{"formula": "WNbB2(010)", "sg": "#38", "case": "thickness t = 8.0 Å", "xc": "LDA", "mean distance to the nearest neighbour [Å]": 2.051, "distance between the film's outermost nuclei [Å]": 6.361, "shortest distance between two atoms [Å]": 1.764}
{"formula": "InAuTe2(11-20)", "sg": "#156", "case": "thickness t = 6.8 Å", "xc": "PBEsol", "ionization energy [eV]": 5.09}
{"formula": "AlB2-type YB2(11-20)", "case": "thickness t = 9.8 Å", "xc": "PBEsol", "surface energy [J/m2]": 2.31}
{"formula": "TiSSe", "case": "neutral vacancy on the Se sublattice in a sheet, 36-atom host supercell, chemical potentials taken from the elemental phases", "xc": "LDA", "remark": "doubtful: it includes the strain energy of another functional's geometry", "defect formation energy [eV]": 1.57}
{"formula": "FeMoP(100)", "sg": "#62", "case": "thickness t = 8.8 Å", "xc": "PBE", "remark": "doubtful", "surface energy [J/m2]": 2.99}
{"formula": "In2PdNiZr4Zn2", "sg": "#38", "xc": "PBE", "volume [Å³/atom]": 19.0}
{"formula": "Si2GeSn", "sg": "P-4m2", "case": "neutral Si-on-Ge antisite, 32-atom cell", "xc": "LDA", "calculated widest gap near the Fermi level [eV]": 0.289, "calculated gap between filled and empty levels [eV]": 0.289}
{"formula": "Al2BN3", "case": "neutral vacancy on the N sublattice in a sheet, 24 atoms/cell", "xc": "PW91", "net spin moment of the cell [μB]": 1, "largest spin moment on one atom [μB]": 0.070}
{"formula": "In4Al4As3PBi4", "sg": "#44", "xc": "PET-OMat-S (machine-learned potential)", "energy of formation [eV/atom]": -0.09}
{"formula": "corundum-type In2O3", "sg": "R-3c", "case": "(0001) surface, 9.8 Å film", "xc": "r2SCAN", "mean distance to the nearest neighbour [Å]": 2.081, "distance between the film's outermost nuclei [Å]": 7.541, "shortest distance between two atoms [Å]": 1.991}
{"formula": "GeSb2SeTe3", "sg": "#160", "case": "2D sheet, 2-layer stack", "xc": "rev-vdW-DF2", "mean distance to the nearest neighbour [Å]": 2.951, "height between the outermost atoms [Å]": 24.52, "mean spacing of the layers [Å]": 13.72}
{"formula": "Ni3CoSi4", "sg": "#6", "case": "+2% biaxial strain in the (100) plane, indexed on the ordered cell", "xc": "PBE", "density of states within about 0.4 eV of the Fermi level [states/eV per atom]": 0.308}
{"formula": "C11b CuHf2", "case": "neutral H in an interstitial position, biaxial ε_∥ = -0.8% on (001), 27 atoms/cell", "xc": "PBEsol", "largest shift of a host atom [Å]": 0.128}
{"formula": "SnGe2Si3N8", "sg": "Pm", "xc": "PBE0", "calculated widest gap near the Fermi level [eV]": 4.534, "calculated gap between filled and empty levels [eV]": 4.534}
{"formula": "Ta2HfSi6(001)", "sg": "#21", "case": "thickness t = 19.9 Å", "xc": "SevenNet-0 (machine-learned potential)", "surface energy [J/m2]": 1.56}
{"formula": "Mo2WSi6(001)", "sg": "#21", "case": "thickness t = 13.2 Å", "xc": "PBE", "remark": "doubtful: it includes the strain energy of another functional's geometry", "surface energy [J/m2]": 1.96}